compound & space group & system & method & remark & result \\
\hline
La2PtPd5 & Pbam & Co substituting for Pt, 1 in 4 & PBEsol & - & electronic density of states near the Fermi level (within about 0.4 eV) 0.425 states/eV per atom; degree of spin polarisation around E$_{F}$ -32.44 %; total magnetic moment per cell 1.806 μ_B; max. atomic spin moment m$_{s}$ 1.552 μ_B \\
YZnSn$_{2}$ intermetallic & P4/nmm, No. 129 & (100) surface plane, 6.5 Å slab & HSEsol & doubtful: it includes the strain energy of another functional's geometry & surface energy γ 1.12 J m⁻² \\
WRh$_{3}$ intermetallic & P6$_{3}$/mmc, No. 194 & arsenic-for-rhodium substitution (AsRh), 1/18 substitution & PET-OMat-S (machine-learned potential) & - & substitutional energy 1.29 eV \\
magnesium iridium phosphide (MgIrP) & Pnma, No. 62 & neutral antisite phosphorus on the magnesium sublattice (PMg), 24 atoms/cell & r2SCAN & - & mean radial shift ⟨Δr⟩ of the defect's first neighbours (negative if inward) -0.009 Å; largest displacement magnitude among host-lattice atoms 0.413 Å \\
Ta5Mo2 & I4/mmm & - & PBEsol & - & mean atomic volume 16.9 Å3/atom \\
Ba$_{2}$SrPd$_{9}$ intermetallic & C2/m, No. 12 & neutral strontium interstitial (Sr$_{\mathrm{i}}$), 36 atoms/cell & r2SCAN+SOC & - & electronic density of states near the Fermi level (within about 0.4 eV) 0.537 states/eV per atom \\
Ti7Al6 & R-3m & neutral Ti vacancy (14-fold site), 52-atom cell, Ti-rich & HSE06 & doubtful: it includes the strain energy of another functional's geometry & ΔE$_{f}$ 2.26 eV \\
VSnPtS6 & Cm & sheet, 2 layers & rVV10 & - & electronic density of states near the Fermi level (within about 0.2 eV) 0.322 states/eV per atom; degree of spin polarisation around E$_{F}$ 98.76 %; max. atomic spin moment m$_{s}$ 1.036 μ_B \\